Computed values

## the gas-phase protolysis Ni(acac)2 + (CH3)3CNH2 → Ni((CH3)3CNH)(acac) + Hacac, Hacac: acetylacetone (enol), acac: acetylacetonate
ωB97X-D3(BJ) results
remark: a ground state's spin is unsure
Ni-O distance (reacting bond in the first reactant): 1.93 Å
Ni-O Mayer bond order (reacting bond in the first reactant): 1.03
Hirshfeld charge on the Ni in the first reactant: 0.42 e